crystal	space group	system	theory	remark	result
Ni₃Pd₃PtFe	P4̄m2	neutral Ni on the Pt site, 32-site supercell	DFT-PBEsol	-	density of states within about 0.4 eV of the Fermi level 1.232 states/eV per atom; spin polarisation near the Fermi level -51.37 %; net spin moment of the cell 25.89 μB; largest spin moment on one atom 3.175 μB
G-phase Al₁₂Mn	-	W substituting for Mn, 1/4 substitution	r²SCAN-L	-	density of states within about 0.4 eV of the Fermi level 0.306 states/eV per atom
Si₆CGe₅	Pm	-	DFT-HSE06	doubtful: the average over energy may be far from the value at the Fermi level itself, and can even change the other way	density of states within about 0.4 eV of the Fermi level 0.034 states/eV per atom
PbLa₃C	R3̄m	Bi substituting for Pb, 1/7 substitution	DFT-HSE06	-	density of states within about 0.4 eV of the Fermi level 0.452 states/eV per atom
A15 Cr₃Ge	-	Mg substituting for Ge, 1/8 substitution	DFT-PBEsol	-	density of states within about 0.4 eV of the Fermi level 0.728 states/eV per atom
Rh₂AuIr₁₃	C2	pair in the far arrangement	DFT (LDA)	-	density of states within about 0.4 eV of the Fermi level 1.011 states/eV per atom
Mn₂Ge	P6₃/mmc	-	HSE03	-	density of states within about 0.4 eV of the Fermi level 0.604 states/eV per atom; spin polarisation near the Fermi level -52.56 %; largest spin moment on one atom 4.237 μB
Fe₁₉AlSi₁₂	Amm2	-	DFT-PBEsol	-	density of states within about 0.4 eV of the Fermi level 0.843 states/eV per atom; spin polarisation near the Fermi level -29.26 %; largest spin moment on one atom 1.773 μB